formula; space group; case; theory; remark; result
dissociation of adsorbed CH₃OH into adsorbed CH₃O and H on N(CH₃)₂-precovered Mo(110) (4.5 N(CH₃)₂ per nm²); -; lateral cell area: 1.12 nm²; r2SCAN+rVV10//rev-vdW-DF2; "not checked against measurements; the layer rearranges into a higher form than its reference, and a lower one may exist"; reaction energy (each species adsorbed separately) -1.86 eV
gas-phase dissociative electron attachment e⁻ + WCl5(NHtBu) → WCl4(NHtBu)⁻ + Cl; -; -; B2GP-PLYP-D3(BJ)//ωB97X-D3(BJ); not checked against measurements; thermochemical threshold energy at 0 K -0.58 eV
α-Al2O3; R-3c; interstitial Cu, charge +2, 1 unpaired electron, no free-carrier scattering, 1e20 defects/cm³, averaged over directions; HSE06 (partly with r2SCAN force constants) + T-matrix and Boltzmann transport; "the same calculation in r2SCAN missed its lab check on dopants that give free carriers; the defect's scattering is probably a little low; leaves out scattering by the defect's spin or reorientation"; "lattice thermal conductivity at 200 K 42.0 W/(m K); lattice thermal conductivity at 400 K 20.0 W/(m K); lattice thermal conductivity at 600 K 13.9 W/(m K)"
Si; Fd-3m, cubic; iron on the silicon site at the undissociated 60° dislocation, Burgers vector 1/2⟨110⟩, line along ⟨110⟩, glide plane (111), core structure: glide set, with a 5/7 ring and its core atoms paired along the line, one defect per 15.4 Å of line; DFT (r2SCAN); -; "distance from Fe to its nearest atom (in the bulk, charge -1) 2.37 Å; Löwdin charge of Fe (in the bulk, charge -1) 0.96 e; Hirshfeld moment of Fe (in the bulk, charge -1) 3.45 μB"
monoclinic HfO2; P21/c; W on Hf's site next to interstitial H, net spin 1 μB at charge -2 and 0 μB at charge -3; DFT (r2SCAN); such values missed their lab check; "relaxation energy (charge -2, from the geometry of charge -3) 0.80 eV; Huang Rhys factor (charge -2, from the geometry of charge -3) 22; effective phonon energy (charge -2, along the -2/-3 configuration coordinate) 28 meV; relaxation energy (charge -3, from the geometry of charge -2) 0.73 eV; Huang Rhys factor (charge -3, from the geometry of charge -2) 19; effective phonon energy (charge -3, along the -2/-3 configuration coordinate) 28 meV"
NiF₂ (110) surface; -; reaction Ni(Me2amd)* + F* → Ni vacancy + NiF(Me2amd)(g) (Me2amd = N,N'-dimethylacetamidinate) at a top Ni atom (originally bonded to 5 F), A = 1.20 nm² per surface cell; rev-vdW-DF2//r2SCAN+rVV10; "not checked against measurements; its electronic state is in doubt"; desorption energy of the etch product 4.73 eV
cubic SrTiO₃ (Pm-3m) with W/(W+Ti) = 3.7% (6.2×10²⁰ cm⁻³); -; neutral dopants on a regular lattice, r2SCAN cell of the dopant-free crystal, SOC off; TASK on r2SCAN geometries; the same calculation in HSE06 missed its lab check; Fermi level above the valence band edge 2.925 eV
HF-modified (6.9 nm⁻²) reconstructed a-Si₃N₄ surface with NH₂ and NH; -; recoil ejection of SiF2(NH2)(NH3) from the surface, kick along the outward normal to the group fragment of 1 Si, 2 F, 2 N and 5 H as a whole, which has 1 Si-N bond to the surface and whose Si lies 1.24 Å below the highest atom, 1.16 nm² cell at 0 K, one trajectory after a recoil of 7.98 eV, the departing fragment being the kicked atoms with any ligands that hung on them, less any that have broken away; r2SCAN molecular dynamics; "may be off, as the trajectory didn't conserve energy well; a learned potential made the glass"; "greatest force pulling the departing fragment back 4.34 eV/Å; rise of the departing fragment at the greatest force 0.66 Å"
(0001) face of hexagonal-phase La₂O₃ after hydroxylation, with OH at an areal density of 10.0 nm⁻²; -; "C atom (in C12H29N3Ta; bonded to 3 H and C; one of 7 alike) of the adsorbed product of the step O-H* + Ta(NtBu)(NEt2)3 → O-Ta(NtBu)(NEt2)2* + HNEt2, at a coverage of 0.83/nm²"; r2SCAN ΔSCF on r2SCAN+rVV10 geometries; "not checked against measurements; one of several forms of this termination; the surface is metastable, as it has a lower form; the product may have lower forms; a little less sure, as it converged slowly"; "core-level C 1s binding-energy shift (relative to C bonded to 3 H and C in gaseous Ta(NtBu)(NEt2)3, C-C 1.53 Å) -1.38 eV; final-state (screening) part of the C 1s shift (relative to C bonded to 3 H and C in gaseous Ta(NtBu)(NEt2)3, C-C 1.53 Å) -0.93 eV"
initially bare Al(111), then modified (added F: 10.9 per nm²); -; recoil ejection of AlF from the surface, kick along the outward normal to the group AlF as a whole, which has 4 Al-F bonds to the surface and whose Al lies 1.55 Å below the highest atom, 0.83 nm² cell at 0 K; r2SCAN+rVV10 on r2SCAN geometries; the same calculation in r2SCAN missed its lab check on differences between elements' cohesive energies; frozen-atom removal energy (to take neutral AlF far away with every atom frozen) 7.95 eV
OOH adsorbed on the (0001) face of ruthenium with an existing adlayer of 1.9 EtCp/nm²; -; lateral cell area: 1.59 nm²; rev-vdW-DF2; an adsorbed state may be short-lived; "shortest bond from adsorbate O to surface Ru 1.96 Å; O-O bond length within the adsorbate 1.48 Å; O-H bond length within the adsorbate 1.00 Å"
α-cristobalite SiO2(101) with 4.9 single silanols per nm²; -; "band of the antisymmetric C-H stretch of CH3 bonded to N (the lower in wavenumber of 2 such; 6 modes per cell) at the reacting site after the step Ge-O-H* + Hf(NMe2)4 → Ge-O-Hf(NMe2)3* + HNMe2 (earlier: GeCl4 binds at O-H and loses Cl as HCl, then H2O replaces the grafted group's Cl with OH, releasing HCl (three times)), 1.6 nm² cell"; rev-vdW-DF2; the product may have lower forms; mean length of the stretching bonds 1.110 Å
Si₀.₅Ge₀.₅(100)-(2×1):H (one H per dimer atom); -; etch step (*Ge)(*Si)(*SiH)Ge(OH) + H2O(g) + H2O(g) → (*Ge)(*Si)Ge(OH)2 + *SiH2 + H2O(g) (H2O breaking the Ge-Si dimer bond, with a second H2O as the proton's relay), initial d(Ge–O) = 1.81 Å, d(Ge–Si) = 2.40 and 2.48 Å, d(Ge–Ge) = 2.45 Å at the reacting Ge, cleaved bond 2.48 Å, cell area 1.22 nm²; r2SCAN+rVV10; one random arrangement of the alloy; "zero-point correction to the co-adsorption energy of both molecules before reaction 0.20 eV; zero-point correction to the reaction energy (from the separated reactants to the separated products) 0.00 eV"
amorphous Ga-Zn mixed oxide with a molar Ga-to-Zn ratio of 2:1; -; "O atom (bonded to 3 Ga and 1 Zn; 2.70 Å from the defect) at an O vacancy (charge 0; the missing O was bonded to 3 Ga; nearest metals Ga at 1.5 Å, Ga at 1.9 Å, Ga at 2.2 Å, Ga at 3.1 Å and Zn at 3.4 Å)"; DFT (r2SCAN); "such values missed their lab check; a learned potential made the glass; includes a lasting rearrangement of the glass"; "quadrupole coupling C_Q of ¹⁷O 2.30 MHz; field-gradient asymmetry η 0.37"
zinc-blende AlAs; F-43m; Ta on Al's site, charge +2, no free-carrier scattering, 1e20 defects/cm³; r2SCAN + T-matrix and Boltzmann transport; this method missed its lab check on dopants that give free carriers; lattice thermal conductivity at 300 K (with only the defect's mass change) 32.9 W/(m K)
the reaction Si3H8* → SiH3SiHSiH3* + H* on Ru/Si-terminated CsCl-type RuSi(110) precovered with 2.1 tmm per nm²; -; 0.97 nm² cell, tmm: trimethylenemethane; harmonic transition-state theory on RPBE//rev-vdW-DF2; the barrier may be far too high, as the path may not begin at the reactant's lowest pose; log10 of the reaction probability per collision from the gas (300 °C, if the layer doesn't block it) -0.4
zinc-blende ZnS; F-43m, cubic; C at an interstitial site, each chemical potential set to the energy per atom of the pure element; hybrid DFT (HSE06); "a lower state may be missing; not checked against measurements"; "formation energy with Fermi level in mid gap 5.76 eV; most stable charge with Fermi level in mid gap 0.00 e; formation energy with Fermi level at valence band top (charge +3) 3.16 eV; formation energy with Fermi level at valence band top (charge +2) 3.66 eV; formation energy with Fermi level at valence band top (charge +1) 4.34 eV; formation energy with Fermi level at valence band top (charge 0) 5.76 eV"
polar orthorhombic Hf₀.₅Zr₀.₅O₂ (space group 29) with cation-site Tm at 6.25% and compensating O vacancies on 1.56% of the O sublattice; -; stress-free, one Hf₁₅Zr₁₅Tm₂O₆₃ SQS, monodomain, 1 = long axis, 3 = polarization direction with fluorite as the nonpolar reference; DFT-LDA; not checked against measurements; "piezoelectric constant e33 -1.48 C/m²; piezoelectric constant e31 -0.89 C/m²; piezoelectric constant e32 -1.43 C/m²; piezoelectric constant e15 -0.10 C/m²; piezoelectric constant e24 0.72 C/m²"
hafnium carbide HfC; Fm-3m, cubic; Os-on-Hf substitution; DFT (r2SCAN); -; "Bader charge of Os 0.78 e; magnetic moment of Os 0 μB; relaxation volume -6.3 Å³; shortest Os-C distance 2.29 Å"
bare β-Ga2O3(010); -; "surface Ga atom (bonded to 3 O, and to N of the adsorbate; 0.1 Å below the adsorbate-free surface's top heavy atom; one of 2 alike) beside intact adsorbed SiMe2(NMe2)2, coverage 0.73 per nm²"; HSE06 ΔSCF on r2SCAN+rVV10 geometries; "its lab check passed, but had no case like this; the surface is metastable, as it has a lower form; at best metastable, as a reacted form is lower"; core-level Ga 2p3/2 binding-energy shift (relative to the substrate's own line) 0.00 eV
vanadium silicide VSi₂; P6₂22, hexagonal; C hopping between interstitial positions, slowest direction, parallel to [001]; r2SCAN + harmonic transition-state theory; "not checked against measurements; reaching this path from the most stable site may cost more"; "log10 of the diffusivity in m²/s (100 °C) -25.1; log10 of the diffusivity in m²/s (400 °C) -16.5; log10 of the diffusivity in m²/s (800 °C) -12.5; activation energy of diffusion (Arrhenius slope at 400 °C) 1.43 eV; log10 of the diffusion prefactor D0 in m²/s (400 °C) -5.7"
polar orthorhombic HfO₂ (space group 29) with cation-site Sc at 12.5% and compensating O vacancies on 3.12% of the O sublattice; -; (111) film, +2% biaxial strain, Hf₂₈Sc₄O₆₂ SQS cell, homogeneous polarization switching with polar and spacer layers interchanged; r2SCAN+rVV10; -; "mean travel of the anions relative to the cations 0.471 Å; effective charge of an anion over its travel -1.95 e"
a bilayer of WSSe (S-W-Se from the bottom) on WSSe (Se-W-S from the bottom) sliding from AbA BcB to AbA CaC stacking; -; at -4% biaxial strain, sites lettered from the bottom, anions in capitals; DFT-LDA; not checked against measurements; "2D elastic constant C11 of one layer 199.5 N/m; 2D elastic constant C12 of one layer 35.3 N/m"
amorphous-phase In₂O₃; -; reaction In-O + CH3OH → In-OCH3 + H-O of one molecule with one In-O bond, at one 2.12 Å In–O bond chosen for a low-energy product, with the attacked In bonded to 6 O and the leaving O bonded to 4 In at 94°, 94° and 115° to the bond; r2SCAN+rVV10; "a learned potential made the glass; the molecule splits at another bond first; the attacked bond doesn't fully break"; theoretical gap of the cell at Γ (in the product) 1.18 eV
Al(N(CH3)2)2(MeCp) adsorbed on Al-terminated D023-ZrAl3(110); -; -; detailed balance with unit sticking on rev-vdW-DF2; this method missed its lab check on binding energies; "log10 of the desorption rate constant in s⁻¹ (200 °C) -10.8; log10 of the desorption rate constant in s⁻¹ (300 °C) -5.2; log10 of the desorption rate constant in s⁻¹ (400 °C) -1.3"
rock salt ZnO with Se on 4.17% of the anion sites; -; Zn₄₈O₄₆Se₂ cell at its equilibrium lattice parameters; DFT (PBEsol); the same calculation in r2SCAN+rVV10 missed its lab check; energy relative to the wurtzite phase 273.4 meV per formula unit
pristine W(110) after an uptake of 7.1 Cl atoms nm⁻²; -; recoil ejection of W from the surface, W launched straight out along the surface normal, 10×W-W + 2×W-Cl bonds, 1.93 Å under the highest atom, A = 0.85 nm², T = 0 K; DFT (r2SCAN); "this method missed its lab check on differences between elements' cohesive energies; the free atom's calculated spin isn't the real one's"; frozen-atom removal energy (to take neutral W far away with every atom frozen) 9.20 eV
layered hexagonal AlN co-doped with 8.33 cat% Mg and 8.33 cat% Zr, held flat; -; Al₄₀Mg₄Zr₄N₄₈ SQS supercell, one configuration, coherent with wurtzite (0001) at +3% biaxial strain; DFT (r2SCAN); not checked against measurements; energy relative to the wurtzite film 144.0 meV per formula unit
reaction AlH3(N(CH3)3)* → AlH2(N(CH3)3)* + H* on Al-terminated γ-TiAl(110) precovered with 3.7 N(CH3)2 per nm²; -; lateral cell area: 1.37 nm²; rev-vdW-DF2; the layer rearranges into a higher form than its reference, and a lower one may exist; "Al-H distance in the transition state (breaking bond) 2.34 Å; magnitude of the transition state's imaginary frequency (rigid slab) 414 cm-1; net Bader charge on the adsorbate in the transition state -1.48 e; zero-point correction to the forward barrier -0.02 eV"
amorphous In-Ga oxide (In:Ga = 3:1); -; "In atom (bonded to 6 O; to 5 O without the defect; 3.76 Å from the defect) at an O vacancy with one H 2.3 Å away (charge -1; as H on metal; the missing O was bonded to 3 In; the metals nearest to the vacant site are In at 1.3 Å, In at 2.0 Å, In at 2.5 Å, In at 3.7 Å and In at 3.8 Å)"; HSE06 on r2SCAN geometries; "such values missed their lab check, which had only other elements; a learned potential made the glass; the structure isn't a minimum in HSE06; it may ionize in a larger cell; metals trap two of the electrons, and in HSE06 such forms are almost never as stable as charge +1"; quadrupole coupling C_Q of ¹¹⁵In -364 MHz
amorphous In-Zn oxide (In:Zn = 2:1); -; "O atom (bonded to 3 In and 1 Zn; 3.21 Å from the defect) at an O vacancy holding one H (charge -1; as H on metal; the missing O was bonded to 2 In and 2 Zn; nearest metals Zn at 2.1 Å, Zn at 2.2 Å, In at 2.5 Å, In at 2.5 Å and In at 3.2 Å)"; HSE06 on r2SCAN geometries; "such values missed their lab check; a learned potential made the glass; the structure isn't a minimum in HSE06; it may ionize in a larger cell; metals trap two of the electrons, and in HSE06 such forms are almost never as stable as charge +1; includes a lasting rearrangement of the glass"; quadrupole coupling C_Q of ¹⁷O 2.80 MHz
tantalum nitride Ta₄N₅; I4/m, tetragonal; Sn hopping between interstitial positions; DFT (r2SCAN); -; "Bader charge of Sn (at the transition state) 2.11 e; magnetic moment of Sn (at the transition state) 0 μB; relaxation volume (at the transition state) 18.7 Å³; shortest Sn-N distance (at the transition state) 2.11 Å"